Simulation summary

With DFT-HSE06, we obtain for Sr3Al3N5 [P-1] a calculated least direct gap of 3.55 eV.
Calculations on K in an interstitial position in β-ZnP2 with the study of a defect (r2SCAN, against HSE06's band edges) yield a defect's formation energy in mid-gap, under the growth that favours it of 2.00 eV and an interstitial's formation energy in mid-gap, from its element of 0.94 eV.
With r2SCAN+U, we obtain for Ni5MnO4(BO3)2 [Pmc21] (remark: the magnetic order is undecided) a largest atomic moment of 3.27 μB, a magnetisation of 0.35 T, a size of the spin polarisation at Fermi level of 100 % and a lead of parallel spins over the best other order of -7 meV per magnetic atom.
With a calculation of effective masses (r2SCAN on HSE06's structure, without spin-orbit coupling), we obtain for BaSr3O4 [Pm-3m] a distance from the electrons' edge to the other spin's of 0.00 eV, an electrons' distance to the next band at their edge of 0.00 eV, a holes' least distance to the next band, among the states near their edge of 0.00 eV, a hole mass in the lightest direction of 0.93 mₑ, a hole mass in the heaviest direction of 0.93 mₑ and a distance from the holes' edge to the other spin's of 0.00 eV.
Calculations on Nb2Co3Si [P63/mmc] with DFT-r2SCAN yield a shear modulus of 121 GPa and a Young's modulus of 305 GPa.
Calculations on FeCo8 [I4/mmm, #139] with r2SCAN+rVV10 yield an energy of formation of -0.05 eV/atom.
Calculations on the (110) surface of MgHgS2 [I-42d, #122] with r2SCAN+rVV10 yield a surface energy of 0.56 J/m2.
Calculations on CuHg2GaTe4 [I-42m, #121] with DFT-r2SCAN yield an energy of formation of -0.26 eV/atom.
Calculations on HfTi3N4 [Cmmm, #65] with DFT-r2SCAN yield a shear modulus of 190 GPa and a Young's modulus of 467 GPa.
Calculations on the (001) surface of Cs2HgF4 [I4/mmm, #139] with r2SCAN+rVV10 yield an ionization energy of 5.15 eV.
With DFT-r2SCAN, we obtain for the (023) surface of Pt5Ge [C2/m, #12] a surface energy of 1.44 J/m2.
Calculations on SrCaSn [Pnma] with DFT-HSE06 yield a calculated least direct gap of 0.67 eV.